Simulation summary

Q: What does r²SCAN+rVV10 give for Sc3In3ZrSe8 (R-3m, #166)?
A: The interband part of Im ε(ω) at a photon energy of 3 eV is 13 and the interband part of Im ε(ω) at a photon energy of 5 eV is 9.7.

Task: estimate the r2SCAN meta-GGA result for Fe3Ni3Rh2 (Pmmm, #47).
Answer: interband part of Im ε(ω) at a photon energy of 3 eV 17 and interband part of Im ε(ω) at a photon energy of 5 eV 5.7

Task: estimate the r2SCAN meta-GGA result for ordered Sc3Ga0.5Al0.5 (P4/mmm, #123).
Answer: interband part of Im ε(ω) at a photon energy of 3 eV 8.5 and interband part of Im ε(ω) at a photon energy of 5 eV 7.9

Task: estimate the r2SCAN meta-GGA result for La3PdAg3 (Imm2).
Answer: interband part of Im ε(ω) at a photon energy of 3 eV 8.3 and interband part of Im ε(ω) at a photon energy of 5 eV 5.2

Q: What does r2SCAN meta-GGA give for Rh3Zn2 (P4/mmm)?
A: The interband part of Im ε(ω) at a photon energy of 0.5 eV is 134, the interband part of Im ε(ω) at a photon energy of 0.75 eV is 90, the interband part of Im ε(ω) at a photon energy of 1 eV is 51, the interband part of Im ε(ω) at a photon energy of 1.25 eV is 37, the interband part of Im ε(ω) at a photon energy of 1.5 eV is 26 and the interband part of Im ε(ω) at a photon energy of 2 eV is 20.

Q: What does r²SCAN+rVV10 give for KGe2Cl6 (C2/m, #12)?
A: The interband part of Im ε(ω) at a photon energy of 0.5 eV is 0.00, the interband part of Im ε(ω) at a photon energy of 0.75 eV is 0.00, the interband part of Im ε(ω) at a photon energy of 1 eV is 0.00, the interband part of Im ε(ω) at a photon energy of 1.25 eV is 0.00, the interband part of Im ε(ω) at a photon energy of 1.5 eV is 0.00 and the interband part of Im ε(ω) at a photon energy of 2 eV is 0.00.

Task: estimate the r2SCAN meta-GGA result for D019 Mn3Ga.
Answer: interband part of Im ε(ω) at a photon energy of 0.5 eV 80, interband part of Im ε(ω) at a photon energy of 0.75 eV 49, interband part of Im ε(ω) at a photon energy of 1 eV 34, interband part of Im ε(ω) at a photon energy of 1.25 eV 28, interband part of Im ε(ω) at a photon energy of 1.5 eV 21 and interband part of Im ε(ω) at a photon energy of 2 eV 16

Task: estimate the r2SCAN meta-GGA result for SrGa6 (P4/mmm, #123).
Answer: interband part of Im ε(ω) at a photon energy of 3 eV 23 and interband part of Im ε(ω) at a photon energy of 5 eV 5.3

Task: estimate the r2SCAN meta-GGA result for La6N2Se3S (C2/m).
Answer: interband part of Im ε(ω) at a photon energy of 3 eV 3.1 and interband part of Im ε(ω) at a photon energy of 5 eV 6.4

Task: estimate the r2SCAN meta-GGA result for SrZn3Al2 (P6/mmm, #191).
Answer: interband part of Im ε(ω) at a photon energy of 3 eV 13 and interband part of Im ε(ω) at a photon energy of 5 eV 3.7

Task: estimate the r2SCAN meta-GGA result for Nb4NiGa (P4/mcc).
Answer: interband part of Im ε(ω) at a photon energy of 3 eV 19 and interband part of Im ε(ω) at a photon energy of 5 eV 10

Q: What does r2SCAN meta-GGA give for ordered W0.75Mo0.25 (Cmcm, #63)?
A: The interband part of Im ε(ω) at a photon energy of 3 eV is 22 and the interband part of Im ε(ω) at a photon energy of 5 eV is 23.

Task: estimate the r2SCAN meta-GGA result for Ba3Pt2Zn4 (C2/m, #12).
Answer: interband part of Im ε(ω) at a photon energy of 3 eV 7.1 and interband part of Im ε(ω) at a photon energy of 5 eV 3.0

Task: estimate the r2SCAN meta-GGA result for Ti3VIn2 (P-3m1).
Answer: interband part of Im ε(ω) at a photon energy of 3 eV 17 and interband part of Im ε(ω) at a photon energy of 5 eV 8.1

Q: What does r2SCAN meta-GGA give for ThMgIr4 (F-43m, #216)?
A: The interband part of Im ε(ω) at a photon energy of 0.5 eV is 113, the interband part of Im ε(ω) at a photon energy of 0.75 eV is 92, the interband part of Im ε(ω) at a photon energy of 1 eV is 48, the interband part of Im ε(ω) at a photon energy of 1.25 eV is 37, the interband part of Im ε(ω) at a photon energy of 1.5 eV is 35 and the interband part of Im ε(ω) at a photon energy of 2 eV is 33.

Q: What does r2SCAN meta-GGA give for YPd7Bi2 (I4/mmm, #139)?
A: The interband part of Im ε(ω) at a photon energy of 0.5 eV is 48, the interband part of Im ε(ω) at a photon energy of 0.75 eV is 63, the interband part of Im ε(ω) at a photon energy of 1 eV is 28, the interband part of Im ε(ω) at a photon energy of 1.25 eV is 25, the interband part of Im ε(ω) at a photon energy of 1.5 eV is 25 and the interband part of Im ε(ω) at a photon energy of 2 eV is 25.

Task: estimate the r2SCAN meta-GGA result for Mo2Ga2Al7 (C2/m).
Answer: interband part of Im ε(ω) at a photon energy of 3 eV 21 and interband part of Im ε(ω) at a photon energy of 5 eV 18

Q: What does r2SCAN meta-GGA give for ScNiZn3 (Pm-3m, #221)?
A: The interband part of Im ε(ω) at a photon energy of 3 eV is 10 and the interband part of Im ε(ω) at a photon energy of 5 eV is 7.7.

Q: What does r2SCAN meta-GGA give for La2BiO2 (I4/mmm)?
A: The interband part of Im ε(ω) at a photon energy of 3 eV is 2.9 and the interband part of Im ε(ω) at a photon energy of 5 eV is 5.6.

Q: What does r2SCAN meta-GGA give for Y2NiIr3P4 (P-4m2)?
A: The interband part of Im ε(ω) at a photon energy of 3 eV is 11 and the interband part of Im ε(ω) at a photon energy of 5 eV is 8.4.

Task: estimate the r2SCAN meta-GGA result for Ba2Mg3Ga (R-3m, #166).
Answer: interband part of Im ε(ω) at a photon energy of 3 eV 9.0 and interband part of Im ε(ω) at a photon energy of 5 eV 2.6

Task: estimate the r2SCAN meta-GGA result for Mg8GaAl2 (Immm, #71).
Answer: interband part of Im ε(ω) at a photon energy of 3 eV 7.7 and interband part of Im ε(ω) at a photon energy of 5 eV 1.2

Q: What does r2SCAN meta-GGA give for ScHfNi4Ga2 (P-6m2, #187)?
A: The interband part of Im ε(ω) at a photon energy of 0.5 eV is 66, the interband part of Im ε(ω) at a photon energy of 0.75 eV is 29, the interband part of Im ε(ω) at a photon energy of 1 eV is 24, the interband part of Im ε(ω) at a photon energy of 1.25 eV is 20, the interband part of Im ε(ω) at a photon energy of 1.5 eV is 21 and the interband part of Im ε(ω) at a photon energy of 2 eV is 12.

Q: What does r2SCAN meta-GGA give for CaSbS3 (Pnma, #62)?
A: The interband part of Im ε(ω) at a photon energy of 3 eV is 6.6 and the interband part of Im ε(ω) at a photon energy of 5 eV is 11.